We ran HISS on the O-site F dopant in amorphous InGaZnO (In/Ga/Zn = 3/2/1) (at an O site originally bonded to Ga at 1.88 Å, Zn at 2.15 Å, In at 2.17 Å, Ga at 2.25 Å) (remark: a learned potential made the glass; not checked against measurements; one site in one model) and found that its Fermi level, counted upwards from the conduction band minimum, at which the ion takes two electrons and parts into a neutral O vacancy and a distant ion (charge +1) is 0.03 eV.
We ran HSE06 hybrid DFT on the O-site Cl dopant in amorphous InGaZnO (In/Ga/Zn = 5/1/3) (at an O site originally bonded to Zn at 1.99 Å, In at 2.05 Å, In at 2.09 Å) (remark: a learned potential made the glass; not checked against measurements; one site in one model; includes a lasting rearrangement of the glass) and found that its Fermi level, counted upwards from the conduction band minimum, at which the ion takes two electrons and parts into a neutral O vacancy and a distant ion (charge +1) is 0.83 eV.
When F on O's site in amorphous Ga-Zn oxide (Ga:Zn = 1:5) (at an O site originally bonded to Zn at 1.88 Å, Zn at 1.90 Å, Ga at 1.98 Å) is calculated with DD-PBE0 (remark: a learned potential made the glass; not checked against measurements; one site in one model), the Fermi level, counted upwards from the conduction band minimum, at which the ion takes two electrons and parts into a neutral O vacancy and a distant ion (charge +1) is -0.01 eV.
When Cl on O's site in amorphous In-Ga-Zn oxide (In:Ga:Zn = 2:1:2) (at an O site originally bonded to Zn at 1.98 Å, In at 2.08 Å, In at 2.09 Å) is calculated with r2SCAN meta-GGA (remark: a learned potential made the glass; not checked against measurements; one site in one model), the Fermi level, counted upwards from the conduction band minimum, at which the ion takes two electrons and parts into a neutral O vacancy and a distant ion (charge +1) is 0.59 eV.
When the F_O defect in a-Ga-Zn-O (Ga/Zn = 1/1) (at an O site originally bonded to Ga at 1.92 Å, Ga at 1.96 Å, Zn at 2.00 Å, Zn at 2.21 Å) is calculated with HISS (remark: a learned potential made the glass; not checked against measurements; one site in one model), the Fermi level, counted upwards from the conduction band minimum, at which the ion takes two electrons and parts into a neutral O vacancy and a distant ion (charge +1) is -0.05 eV.
When F on O's site in amorphous InGaZnO4 (cooled at 3 K/ps) (at an O site originally bonded to Ga at 1.82 Å, Zn at 1.91 Å, In at 2.07 Å) is calculated with DD-PBE0 (remark: a learned potential made the glass; not checked against measurements; one site in one model), the Fermi level, counted upwards from the conduction band minimum, at which the ion takes two electrons and parts into a neutral O vacancy and a distant ion (charge +1) is 0.18 eV.
We ran HSE06 hybrid DFT on the O-site F dopant in amorphous InGaZnO (In/Ga/Zn = 1/2/1) (mean over sites) (remark: a learned potential made the glass; not checked against measurements; the sites that gave a value needn't be typical) and found that its Fermi level, counted upwards from the conduction band minimum, at which the ion takes two electrons and parts into a neutral O vacancy and a distant ion (charge +1) is 0.51 eV.
When the F_O defect in a-In-Zn-O (In/Zn = 1/1) (at an O site originally bonded to Zn at 1.95 Å, In at 2.07 Å, Zn at 2.08 Å, In at 2.14 Å) is calculated with r2SCAN meta-GGA (remark: a learned potential made the glass; not checked against measurements; one site in one model), the Fermi level, counted upwards from the conduction band minimum, at which the ion takes two electrons and parts into a neutral O vacancy and a distant ion (charge +1) is 0.80 eV.
We ran HISS on the O-site Cl dopant in amorphous InGaZnO (In/Ga/Zn = 1/3/2) (at an O site originally bonded to Ga at 1.84 Å, Ga at 1.85 Å, Zn at 1.99 Å) (remark: a learned potential made the glass; not checked against measurements; one site in one model) and found that its Fermi level, counted upwards from the conduction band minimum, at which the ion takes two electrons and parts into a neutral O vacancy and a distant ion (charge +1) is -0.25 eV.
We ran r2SCAN meta-GGA on Cl on O's site in amorphous In-Zn oxide (In:Zn = 1:3) (at an O site originally bonded to Zn at 1.92 Å, Zn at 2.15 Å, In at 2.17 Å, In at 2.43 Å) (remark: a learned potential made the glass; not checked against measurements; one site in one model; includes a lasting rearrangement of the glass) and found that its Fermi level, counted upwards from the conduction band minimum, at which the ion takes two electrons and parts into a neutral O vacancy and a distant ion (charge +1) is 1.07 eV.